copper (Cu) [Fm-3m], adsorbed atomic I on the (111) surface, unreconstructed stepped (557) surface with 12.4 Å wide terraces and close-packed A-type steps ({100}-type microfacets), one I every 7.6 Å along the step direction by PBEsol (remark: the same calculation in r2SCAN+rVV10 missed its lab check) => binding energy to the step (from its best terrace site to its best step site, positive if it gathers at steps) 0.23 eV, change in the step energy per length (on moving the I from the terrace to the step) -30 meV/Å, log10 of the ratio of its best step site's occupancy to its best terrace site's (dilute Boltzmann estimate at 25 °C) 3.9, log10 of the ratio of its best step site's occupancy to its best terrace site's (dilute Boltzmann estimate at 200 °C) 2.4, log10 of the ratio of its best step site's occupancy to its best terrace site's (dilute Boltzmann estimate at 400 °C) 1.7